DFT results

When the (112) facet of Fe3 Ga3 Mn2 in Pmmm, #47 is calculated with r2SCAN, the surface energy is 1.50 J/m².
We ran r2SCAN on the (20$\bar{2}$1) facet of Ga1 Sc2 Te1 in P6$_3$/mmc, #194 and found that its surface energy is 1.04 J/m².
We ran PBEsol on the (110) facet of ordered Hf$_{0.5}$Zr$_{0.5}$Fe$_2$Si in P4/mmm, #123 (no spin) (remark: may be polar) and found that its surface energy is 2.77 J/m².
When the (111) facet of Cu2 Hf3 Pt3 Sc2 Sn5 in C2, #5 is calculated with r2SCAN (remark: may be polar), the surface energy is 1.87 J/m².
When the (201) surface of TiNbN2 in C2/m is calculated with r2SCAN, the surface energy is 2.01 J/m².
When the (011) facet of Al1 Cu3 Te3 in Pnma, #62 is calculated with r2SCAN, the surface energy is 0.29 J/m².
When the (201) facet of B2 Ca1 Co1 in Pnma, #62 is calculated with r2SCAN, the surface energy is 1.46 J/m².
When the (10$\bar{1}$3) facet of Hg1 La1 Pt4 in P6$_3$mc, #186 is calculated with r2SCAN, the surface energy is 1.19 J/m².